First-principles data

We ran r²SCAN on Y(OH)2F (P-1) and found that its r2SCAN-calculated ε_inf is 2.84.
We ran r²SCAN on KInTe2 (I4/mcm) and found that its r2SCAN-calculated ε_inf is 6.87.
We ran r²SCAN on NbBaKO₄ (C2/m) and found that its r2SCAN-calculated ε_inf is 3.07.
We ran r²SCAN on Sr2CaBr6 (Pbcn) and found that its r2SCAN-calculated ε_inf is 2.93.
When ScCu₃S₃ (P3̄1m) is calculated with r²SCAN, the r2SCAN-calculated ε_inf is 10.39.
We ran r²SCAN on Ba₃Tl₄O₅ (R3m) and found that its r2SCAN-calculated ε_inf is 6.66.
When BiNa₂O₃ (C2) is calculated with r²SCAN, the r2SCAN-calculated ε_inf is 4.20.
When KAuI₄O₁₂ (P1) is calculated with r²SCAN, the r2SCAN-calculated ε_inf is 3.93.